Within MACE-MPA-0 (machine-learned potential), Cr2Ru4BeSn (P4/mmm) is found to have a mixing energy relative to CrRu2Sn and CrRu2Be in the Fm-3m structure of 53.40 meV atom⁻¹. Within PBEsol, Cr4Ru8Be3Sn (Pm-3m) is found to have a mixing energy relative to CrRu2Sn and CrRu2Be in the Fm-3m structure of 60.25 meV atom⁻¹, a GH of 106.7 GPa, an E_VRH of 281.8 GPa, a frequency of the highest optical mode at Γ in the computed cell of 403.6 1/cm, a Poisson's ratio νH in the Hill approximation of 0.321 and a polycrystalline longitudinal elastic wave velocity vl of 6.440 km s⁻¹.